First-principles data

[OFR2] SnRhTe in P2₁/c, #14, under biaxial strain of -3% in the (010) plane (remark: doubtful: the gap is so narrow that the bands may be crossed or inverted): calculated bandgap = 0.09 eV
[rev-vdW-DF2] AgHgS in Ima2: formation energy from the elements = -0.05 eV per atom
[optPBE-vdW] AuV in P4/mmm, #123 (remark: not the ground state; doubtful): elastic constant C13 = 158.9 GPa, elastic constant C33 = 218.2 GPa, elastic constant C44 = 98.85 GPa, isotropic Poisson ratio (VRH) = 0.356, polycrystalline longitudinal elastic wave velocity vl = 4.302 km/s, vt (polycrystal) = 2.033 km/s
[rSCAN] VMo₃S₈ in P6̄m2, #187, under biaxial strain of +1.5% in the (0001) plane: density of states N(E) averaged over approximately EF ± 0.4 eV = 0.100 states/eV per atom, spin polarization around the Fermi energy = -11.96 %, maximum site-projected spin moment = 1.046 μ_B
[GGA-PBEsol] MgPb4S4Se in R3m (remark: doubtful: the gap is so narrow that the bands may be inverted): effective mass of electrons = 0.24 m0
[GGA-PBEsol] CoFeBaP₂O₈ in R3, #146: calculated bandgap = 0.59 eV
[GGA-PBEsol] Pd₂PTe₃ in P3̄m1, #164: formation energy from the elements = -0.24 eV per atom
[PET-MAD-S 1.6 (machine-learned potential)] TiCu₂BeTe₄ in I4̄, #82: Voigt–Reuss–Hill shear modulus = 14.59 GPa, polycrystalline Young's modulus (Hill) = 40.24 GPa, elastic constant C11 = 66.63 GPa, elastic constant C12 = 48.86 GPa, elastic constant C13 = 49.64 GPa, elastic constant C33 = 71.78 GPa
[LDA] IrTiGe in Pnma, #62: volume per atom = 14.8 Å³/atom
[AM05] CoSnAl2 in Cmcm (remark: doubtful: it includes the strain energy of another functional's geometry): formation energy from the elements = -0.23 eV per atom
[OFR2] NbPt in Pnma, on the lattice of NbCo: density of states N(E) averaged over approximately EF ± 0.4 eV = 0.651 states/eV per atom
[HSE06] NiMn₄C₂As in P6̄m2, #187, under biaxial strain of -0.8% in the (112̄0) plane: total magnetic moment per atom = 1.39 μB/atom